Calculated properties

ωB97M-V//ωB97X-D3(BJ) predicts that gaseous Ti(CF3)4 (name: tetrakis(trifluoromethyl)titanium) (remark: not checked against measurements; DFT may falsely share the charge between the ion's pieces) has an adiabatic ionization energy (the cation is in loosely held pieces) of 4.04 eV.
LAK on r²SCAN+rVV10 geometries predicts that 2H-MoS2 (P63/mmc) with Zr on 2% of the Mo sites (3.7×10²⁰ cm⁻³) (bulk layered crystal, periodic array of neutral dopants, at the undoped r2SCAN+rVV10 lattice, no spin-orbit coupling) (remark: not checked against measurements; its carriers just fill a band of the ordered array, and might be free in a random alloy) has a shift on doping of the lowest level into which the conduction band edge splits of 0.014 eV, a spectral weight of the lowest level into which the conduction band edge splits of 82 %, a shift on doping of the second-lowest level into which the conduction band edge splits of 0.067 eV and a spectral weight of the second-lowest level into which the conduction band edge splits of 15 %.
RPBE on r²SCAN geometries predicts that Re at an Ta site in a-Ta40W35Si25 (mean over sites) (remark: not checked against measurements; a learned potential made the glass; only 2 sites gave a value; sites were chosen for an easy hop of the host's atom) has a binding energy to a neighbouring Ta vacancy (positive if they attract) of -0.22 eV, a barrier to hop into a neighbouring Ta vacancy of 1.14 eV and an activation energy of the vacancy hop relative to Ta's own (barrier difference less binding) of 0.52 eV.
r²SCAN-D4//rev-vdW-DF2 gives solid C10H24B2N4 (SMILES CN(C)B(C#CB(N(C)C)N(C)C)N(C)C) (molecular crystal, space group P-1, 4 formula units per primitive cell) (remark: the same calculation in rev-vdW-DF2 missed its lab check on differences between like compounds) a static sublimation energy (no vibrations) of 114.4 kJ/mol, a sublimation enthalpy at 298 K (estimated as the static energy minus 2RT) of 109.5 kJ/mol and a D4 dispersion part of the static sublimation energy of 69.3 kJ/mol.
HSE06 gives Al in an interstitial position (Al_i) in 2H-MoS2 (with the pure elements as reservoirs) (remark: a lower state may be missing; not checked against measurements) a formation energy with Fermi level at valence band top (charge +3) of 0.24 eV.
HSE06-D3(BJ)//r²SCAN+rVV10 with a CCSD(T) cluster correction predicts that the etch step (*C)2(*CH)CH + OH(g) → (*C)2(*CH)C• + H2O(g) (OH• taking H) on diamond(100)-(2×1) surface whose dimer atoms each carry one H (1.01 nm² cell) (remark: this method missed its lab check on barriers; no saddle was found; semilocal DFT tends to lower or remove radicals' barriers; the barrier from the intact adsorbed state is unknown) has an overall barrier (largest rise from any state to a later one, desorption included) of 0.27 eV.
PBEsol predicts that the band of the Ru-F stretch of F bonded to Ru and W (mixed with the Ru-W stretch of W bonded to four F and three Ru; one mode per cell) at the reacting site before the step WF4* → WF3* + F* (earlier: WF6 dissociates at its bond to F, then the fragment gives F to the face) on pristine Ru(0001) (1.0 nm² cell) (remark: not checked against measurements) has an infrared intensity (per cell, field normal to the surface) of 4.2 km/mol.
r2SCAN gives an O atom (bonded to 4 In at 2.11 to 2.43 Å) in amorphous-phase In2O3 (defect-free, quenched sample 7) (remark: such values missed their lab check; a learned potential made the glass) a quadrupole coupling C_Q of ¹⁷O of -2.20 MHz and a field-gradient asymmetry η of 0.69.
rev-vdW-DF2 predicts that Ti(HCl)(NH2)CpCl2 adsorbed on N/Ti-terminated TiN(100) (remark: some starts fell apart, so it may be short-lived) has a shortest bond from adsorbate Ti to surface N of 2.00 Å, a shortest bond from adsorbate Ti to surface Ti of 2.97 Å, a shortest bond from adsorbate C to surface Ti of 2.58 Å and a shortest bond from adsorbate H to surface Ti of 1.99 Å.
r²SCAN on HSE06 geometries gives the Cu–Zn complex (Cu_i–Zn_Al) in α-Al2O3 (R-3c, rhombohedral) (charge +1, spin 1/2, about C1 symmetry, nucleus: O with 3 Al at 1.86 to 2.07 Å, 1 Cu at 1.95 Å and 1 Zn at 2.13 Å, 1.95 Å from the atom with the most spin) (remark: the sign means little, as η is near 1) a quadrupole coupling eQVzz/h of ¹⁷O of 2.26 MHz.
rev-vdW-DF2 predicts that CH3CH(CH3)OH(ad) on a Mo(110) slab preloaded with 2.3 C5H4Et groups per nm² (1.75 nm² cell) has a shortest bond from adsorbate O to surface Mo of 2.29 Å, a C-C bond length within the adsorbate of 1.52 Å and a C-O bond length within the adsorbate of 1.46 Å.
one-shot HSE06 on r²SCAN+rVV10 orbitals and geometries gives a free-standing SnO2(110) thin film (rutile, P42/mnm, 4 cation layers) (2×1 cell, with 2 HF taken up on each face per 43 Å² cell) (remark: not checked against measurements; sensitive to the arrangement of H) a change in ionisation energy from the bare film (from the bulk band edge, mean of both faces) of 0.21 eV.
r2SCAN predicts that a Zn atom (neighbours O at 1.98, 2.01 and 2.02 Å; H at 1.63 Å; nearest metal Zn at 2.68 Å; 1.63 Å from the defect) at an O vacancy holding one H (charge +1; as H on metal; the missing O was bonded to 3 Zn; nearest metals Zn at 1.7 Å, Zn at 1.8 Å, Zn at 2.7 Å, Zn at 2.9 Å and Zn at 3.2 Å) in amorphous indium-zinc oxide (1:2 In:Zn) (remark: not checked against measurements; a learned potential made the glass; without the cell's charged background, about 0.2 eV higher per unit of positive charge; with the core hole its sign may differ) has an initial-state Zn 1s binding-energy shift (relative to its element's mean in the defect-free film) of 1.03 eV and an initial-state Zn 1s binding-energy shift (relative to the same atom without the defect) of 0.86 eV.
DLPNO-CCSD(T)/CBS//B3LYP-D4 plus ωB97M-V/SMD solvation predicts that oxidation of the Si-H bond of Si(SiH3)F2-H by H2O2 in F⁻-containing aqueous solution, Si(SiH3)F2-H modelling Si (3 further explicit waters, etchant at 1 mol/L, its parts already together, multistep oxidation) (remark: this method missed its lab check) has a Gibbs energy barrier at 25 °C (largest rise from the reactants or any minimum reached first, even off the path) of 70.8 kJ/mol and a log10 of the Eyring rate per bond in s⁻¹ (25 °C, 1 mol/L of preassociated etchant) of 0.4.
ωB97M-V/C-PCM//B3LYP-D4 predicts that the reaction of GeH3-H with aqueous H3O⁺ that breaks the Ge-H bond by acid hydrolysis (3 further explicit waters, etchant at 1 mol/L, direct path with no adduct) (remark: this method missed its lab check; ωB97M-V's barriers for Ge and SiGe are far above those from measured etch rates) has a Gibbs energy barrier at 25 °C (largest rise from the reactants or any minimum reached first) of 147.5 kJ/mol and a log10 of the Eyring rate per bond in s⁻¹ (25 °C, 1 mol/L of etchant) of -13.0.
HSE06 gives a K atom occupying a Ga lattice site (K_Ga) in alpha-GaN (charge -1, spin 1/2, about Cs symmetry, nucleus: N with 3 Ga at 1.94 to 1.96 Å and 1 K at 2.33 Å, with the most spin) a net p spin on the atom (in its PAW sphere) of 0.550 electrons.
HSE06 gives a B-on-N antisite (B_N) in cubic BN (net spin 0 μB at charge +4 and 1 μB at charge +3) (remark: one charge is never the lowest (negative U); an unsure charge correction; such values missed their lab check) a relaxation energy (charge +4, from the geometry of charge +3) of 1.71 eV, a Huang Rhys factor (charge +4, from the geometry of charge +3) of 22, an effective phonon energy (charge +4, along the +4/+3 configuration coordinate) of 72 meV, a relaxation energy (charge +3, from the geometry of charge +4) of 1.75 eV, a Huang Rhys factor (charge +3, from the geometry of charge +4) of 23 and an effective phonon energy (charge +3, along the +4/+3 configuration coordinate) of 74 meV.
G0W0@ωB97X-D3(BJ)//ωB97X-D3(BJ) gives gaseous Si(CH2tBu)Cl3 (name: trichloro(neopentyl)silane) a binding energy of occupied level 13 (counted from the highest, with levels of like energy grouped) of 15.5 eV, a binding energy of occupied level 14 (counted from the highest, with levels of like energy grouped) of 15.9 eV, a binding energy of occupied level 15 (counted from the highest, with levels of like energy grouped) of 17.4 eV and a binding energy of occupied level 16 (counted from the highest, with levels of like energy grouped) of 18.5 eV.
PBE0-D3(BJ)/SMD//B3LYP-D4 gives the aqueous oxidation of the Si-As bond of SiH2(OH)-AsH2 (a cluster model of arsenic-doped silicon) by H2O2 with HCl (3 further explicit waters, etchant at 1 mol/L, its parts already together, an alternative to the lowest path found, multistep oxidation) (remark: this method missed its lab check) a Gibbs energy barrier at 25 °C (largest rise from the reactants or any minimum reached first) of 74.9 kJ/mol.
PBE0-D3(BJ)//ωB97X-D3(BJ) gives the encounter complex of MoCl5 and CH3C(O)OH in the gas-phase protolysis yielding Mo(CH3C(O)O)Cl4 and HCl (doublet) (remark: not checked against measurements) an enthalpy at 298 K relative to the separated reactants of -79.8 kJ/mol.
a mean-field microkinetic model on optB88-vdW//rev-vdW-DF2 (worse than guessing on published processes) gives thermal ALD of Pt on Pt(111) using PtF6 and HCOOH (doses: 10 Pa for 2 s then 100 Pa for 10 s, with 5 s purges) (remark: this model missed its lab check; no growth of Pt, with solid PtF4 favoured; that may be false, as this functional puts deposition too far uphill; the outcome rests on a by-product's vapour pressure, which is very unsure) a net Pt growth per cycle (100 °C) of 0.00 atoms/nm².
LAK on r²SCAN geometries gives a Zn atom (bonded to 4 O; 3.13 Å from the defect) at an O vacancy holding one H (charge -1; as H on metal; the missing O was bonded to 4 Zn; nearest metals Zn at 1.9 Å, Zn at 1.9 Å, Zn at 2.0 Å, Zn at 2.5 Å and In at 3.0 Å) in amorphous In-Zn oxide (In:Zn = 1:5) (remark: such values missed their lab check; a learned potential made the glass; it may ionize in a larger cell; metals trap two of the electrons, and in HSE06 such forms are almost never as stable as charge +1) a quadrupole coupling C_Q of ⁶⁷Zn of 17.7 MHz.
r²SCAN+rVV10 predicts that the etch step *Al + *NH2 + HCl(g) → *Al-Cl + NH3(g) (HCl turning NH2 into NH3; once the site has reacted with 1 HCl) on AlN(10-10) passivated with a single NH2 on every outermost Al and a single H on every outermost N (0.93 nm² cell) (remark: includes the relief of any strain from the step before) has a calculated gap of the thin slab with its surface states (after the step, with any gaseous product gone) of 3.77 eV.
rev-vdW-DF2 gives the C_Se–V_Se complex with the vacancy across the layer in free-standing monolayer 2H-MoSe2 (remark: such values missed their lab check) a transition level above valence band (+1/0) of -0.28 eV, a transition level below conduction band (+1/0) of 1.78 eV, a transition level relative to the vacuum level (+1/0) of -5.82 eV, a transition level above valence band (0/-1) of 1.32 eV, a transition level below conduction band (0/-1) of 0.17 eV and a transition level relative to the vacuum level (0/-1) of -4.21 eV.
r²SCAN+rVV10 gives the etch step *AsH + HCl(g) → Cl (on 1 Ga) + *AsH-H (HCl splitting its H-Cl bond) on GaAs(110), with one OH on each top Ga and one H on each top As (1.35 nm² cell) (remark: the surface is metastable, as it has a lower form) a length of the new As-H bond in the product of 1.50 Å.
HSE06 predicts that the Si–Bi complex (Si_i–Bi_Si) in Si-I (net spin 1 μB at charge +2 and 0 μB at charge +1, in a metastable form at charge +1) (remark: one charge is never the lowest (negative U); it has rearranged away from the named sites; the pair isn't bound at some charges) has a mass-weighted displacement ΔQ between the charge states (+2/+1) of 2.68 amu^½ Å and a largest displacement of an atom between the charge states (+2/+1) of 0.46 Å.
ωB97M-V//ωB97X-D3(BJ) predicts that the protonolysis reaction SnClF(g) + HF(g) → SnF2(g) + HCl(g) (remark: this method missed its lab check on activation energies; the saddle lies below the separated products) has an activation enthalpy at 298 K (from separated reactants, singlet path) of -10.0 kJ/mol.
DD-RSH-CAM gives a Bi atom occupying a Mg lattice site (Bi_Mg) in ordered Mg0.125Zn0.875Se (F-43m, cubic) (an ordered alloy) (remark: spin-orbit coupling matters here, and is left out) a transition level above valence band (+1/0) of 2.50 eV and a transition level below conduction band (+1/0) of 0.71 eV.
PBEsol gives the band of the wag of SH2 bonded to Zn (mixed with the rock of SH2 bonded to Zn; the lower in wavenumber of 2 such; 2 modes per cell) at the reacting site before the step S-H* + HfCl4 → S-HfCl3* + HCl on mixed adlayer of H2S, SH and H on sphalerite-structure ZnS(110), formed by adsorbing one molecule per top-layer Zn and dissociating a third of the molecules (1.2 nm² cell) (remark: not checked against measurements) an infrared intensity (per cell, field normal to the surface) of 5.3 km/mol.
optB86b-vdW on r²SCAN geometries gives Mn diffusion by exchange with a vacancy in Sc-Al compound ScAl (Pm-3m, cubic) (on Sc's site, paired with a vacancy of Sc) (remark: not checked against measurements; the whole cell distorts, so it may depend on the cell's size; an upper bound; activation energies built on it missed their lab check) a migration barrier (in all three dimensions) of 1.62 eV and a top of the highest hop in which the guest moves (above the lowest guest-vacancy pair) of 1.39 eV.
optB88-vdW//rev-vdW-DF2 predicts that the reaction RhCl3* + H* → RhCl2* + HCl* on Rh(111) precovered with 11.9 H per nm² (1.01 nm² cell) (remark: the same calculation in rev-vdW-DF2 missed its lab check on clean surfaces' barriers; the barrier may be too high, as the path starts above the reactants' lowest state; the barrier may be too low, as DFT didn't follow the whole path; DFT didn't follow the whole path) has an activation barrier from the separately adsorbed reactants of 1.63 eV.
PBEsol ΔSCF on r²SCAN+rVV10 geometries gives a surface Mg atom (bonded to 5 O, and to F of the adsorbate; 1.1 Å below the adsorbate-free surface's top heavy atom; Mg-O 2.01 to 2.12 Å, Mg-adsorbate F 1.98 Å; one of 2 alike) beside reacted WF6 (split into F5OW (with O from the slab, with no bond to the surface) and F (on Mg)) on MgO(111) after surface hydroxylation, with 13.1 OH/nm² in bridging positions (coverage 1.09 per nm²) (remark: its lab check passed, but had no case like this; other products may be lower) a core-level Mg 2p3/2 binding-energy shift (relative to the substrate's own line) of 0.05 eV.